- tetragonal AgAlSnS$_4$ (silver aluminum tin sulfide) in I$\bar{4}$, constrained to the AgAlSnSe$_4$ lattice: DFT (r2SCAN) lowest zone-centre optic mode frequency (negative when imaginary) 50.50 1/cm, average ε$_∞$ 5.287, zero-frequency electronic refractive index (directional average) 2.299
- HfV2O4 in I41/amd: DFT-PBEsol lowest zone-centre optic mode frequency (negative when imaginary) -120.0 1/cm